Calculated properties

HSE06 gives the neutral vanadium vacancy (Vac(V)) in VPO₄F (C2/c) (cell size N_atoms = 28) a calculated largest energy gap near the Fermi level of 0.841 eV, a calculated electronic gap between occupied and empty levels of 0.338 eV, a net spin magnetisation per cell of 1 μ_B and a maximum site-projected spin moment of 0.312 μ_B.